Crystal  Symmetry  System  Functional  Remark  Result
Ru (ruthenium)  P63/mmc  Au impurity on the (0001) surface, one Au atom for each 8.1 Å of step, square-microfaceted close-packed A step, on a non-reconstructed (01-19) vicinal face whose terraces average 10.5 Å across and are bounded alternately by A and B steps  RPBE on rescaled PBEsol geometries  not checked against measurements; a single point with large forces left, so relaxing it would change the energy  energy gain on moving from the preferred terrace site to the preferred step site (positive if more stable at the step) 0.33 eV; change in step energy per unit length on moving Au from the terrace to the step -41 meV/Å; base-10 logarithm of the occupation of the most favourable step site relative to the most favourable terrace site (dilute Boltzmann approximation, 25 °C) 5.6; base-10 logarithm of the occupation of the most favourable step site relative to the most favourable terrace site (dilute Boltzmann approximation, 200 °C) 3.6; base-10 logarithm of the occupation of the most favourable step site relative to the most favourable terrace site (dilute Boltzmann approximation, 400 °C) 2.5
C6H5NH2 adsorbed on bare Co(0001)  -  molecularly adsorbed at 1.19 per nm²  rev-vdW-DF2  the same calculation in r2SCAN+rVV10 missed its lab check  binding energy to the surface (negative if bound) -1.86 eV